Calculated properties

the (1 1 0) cubic ScAu2Zn surface in Fm-3m (4.6 Å thick) was studied in GGA-PBEsol, where its calculated band gap equals 0.00 eV. The Br_Cl defect (6-fold site) in tetragonal Cs2InCl5 in P4/mmm (on 1 of 20 sublattice sites) was studied in r²SCAN, where its lattice constant a equals 7.470 Å, its lattice constant c equals 5.252 Å, its mean distance from the doped site to its 2 nearest neighbours equals 2.726 Å and its change in volume per atom equals 1.410 %. Within r²SCAN, a neutral C interstitial in VCrPd6 in P4/mmm (32-atom cell, from the pure elements) (remark: doubtful: it includes the strain energy of another functional's geometry) is found to have a defect formation energy of 1.50 eV. The B_N defect (next to 1 Mo and 5 W) in tetragonal ZrW2MoN2 in P4mm (6.25% B substitution) was studied in GGA-PBEsol, where its density of states within about 0.4 eV of the Fermi level equals 0.636 states/eV per atom. Sn substituting for Al (6-fold site) in a sheet of Al2S3 (1 in 8) was studied in r²SCAN+rVV10 (remark: doubtful), where its work function equals 4.99 eV. Ti2Ru3RhAl2 in Pmm2 was studied in HSE, where its density of states within about 0.4 eV of the Fermi level equals 0.248 states/eV per atom. The Br_F defect in tetragonal K3SeO4F in I4/mcm (on 1 of 4 sublattice sites) was studied in DD-RSH-CAM, where its calculated widest gap near the Fermi level equals 8.590 eV and its calculated gap between filled and empty levels equals 8.590 eV. the (1 1 0) tetragonal CsRb4Br5 surface in I4/mmm (6.9 Å thick) was studied in vdW-DF-C09, where its electron affinity equals 0.95 eV. Within PET-OMat-S (machine-learned potential), the Ag_Ir defect in hexagonal Mg3Ir3ZnGa2 in P-62m (on 1 of 9 sublattice sites) is found to have a substitution energy of 0.94 eV. the (1 1 0) tetragonal YScRhPt surface in P4mm (9.4 Å thick) was studied in HSE, where its work function equals 3.65 eV. the (0 1 0) monoclinic TiTaO4 surface in P2/c (16.9 Å thick) was studied in HSE, where its largest spin moment on one atom equals 0.763 μB. Within HSE, the (010) surface of Sc2Ge2Se5 in Cm (8.2 Å film) is found to have a surface energy of 0.26 J/m².